Calculated properties

Crystal & Space group & Case & Method & Curie–Weiss temperature Θ$_{CW}$ from a spin-model fit to HSE06 energies of magnetic orders [K] & experiment \\
\hline
K3Mg3Mn2Zn7SbP8 & Cm & transition: Néel & HSE06 fit to orders & -473 & - \\
rhombohedral InFeO$_3$ & R3m & transition: Néel & HSE06 fit to orders & -1106 & - \\
rhombohedral Fe$_3$Ag$_5$F$_{14}$ & R$\bar{3}$m & transition: Néel & HSE06 fit to orders & -286 & Fe3Ag5F14 (phase not stated): Curie-Weiss temperature = -172 K (powder) \\
FeMoO3 & C2/m & transition: either & HSE06 fit to orders & -1563 & - \\
Ba2NbMoO6 & Fm-3m & transition: Néel & HSE06 fit to orders & -741 & - \\
monoclinic Ti$_5$Cr$_4$Si$_3$O$_{20}$ & C2 & transition: Néel & HSE06 fit to orders & -208 & - \\
cubic pyrochlore Os$_2$Ca$_2$O$_7$ & - & transition: Néel & HSE06 fit to orders & -955 & - \\
orthorhombic Mg$_3$NiFe$_2$O$_{10}$B$_2$ & Pbam & transition: Curie & HSE06 fit to orders & 26 & - \\
cubic Tc$_4$Cu$_3$CaO$_{12}$ & Im$\bar{3}$ & transition: Néel & HSE06 fit to orders & -877 & - \\
orthorhombic SnFeNiAgO$_5$ & Pmn2$_1$ & transition: Néel & HSE06 fit to orders & -1322 & - \\
orthorhombic V$_2$Co$_2$O$_7$ & Fdd2 & transition: Néel & HSE06 fit to orders & 23 & - \\
rhombohedral MoFe$_2$O$_6$ & R3m & transition: Néel & HSE06 fit to orders & -1081 & - \\